First-principles data

AlN (space group P6₃mc), ordered alloy with Y on 1 of 4 Al sites, wurtzite-type, uncharged Al₃YN₄ cell in space group P3m1 with full (0001) monolayers of Y | RPBE | mean lattice constant a (of the host's cell): 3.294 Å | mean lattice constant c (of the host's cell): 5.365 Å
Si (space group Fd-3m), ordered alloy with Bi on 1 of 16 Si sites, cell formula Si₁₅Bi, SG F-43m, charge 0 | DFT-PBEsol | mean lattice constant a (of the host's cell): 5.513 Å